Calculated properties

| Crystal | Symmetry | System | Theory | Calculated band gap [eV] | measured |
|---|---|---|---|---|---|
| monoclinic NiAuBi3 | P21/m | - | optB86b-vdW | 0.00 | - |
| orthorhombic Sr2CuSi | Amm2 | - | HSE | 0.00 | - |
| tetragonal Ni2B | I4/mcm | (001) biaxial strain, ε = +1% | HSE | 0.00 | unstrained Ni2B (I4/mcm): band gap = 0 eV (metallic, no gap) |
| tetragonal Y2TiRh3 | P4/mmm | - | LDA | 0.00 | - |
| tetragonal FeRh2In | P4/mmm | -3% [100] uniaxial strain | GGA-PBEsol | 0.00 | - |
| trigonal Ac2O2Se | P-3m1 | - | HSE | 3.33 | - |
| orthorhombic MgCN2 | Pnma | at 3 GPa | DD-RSH-CAM | 7.20 | - |
| rhombohedral SnGe | R-3m | - | GGA-PBEsol | 0.00 | - |
| tetragonal Fe6ZnGe | P4/mmm | (001) biaxial strain, ε = +1.6% | PBEsol+DMFT | 0.00 | - |
| tetragonal CaMgSe2 | P4/mmm | - | GGA-PBEsol | 1.31 | - |
| monoclinic Ag2ZnSiO4 | Pc | -1% [001] uniaxial strain | HSE12 | 2.74 | - |
| monoclinic Ca3La3Rh3PdPt2 | C2 | - | HSE | 0.00 | - |